Simulation summary

Compound  Space group  Method  Volume [Å³/atom]
ZrS2Br2  C2/m  BEEF-vdW  29
SnLa2TiO6  P21/c  DFT-HSE06  14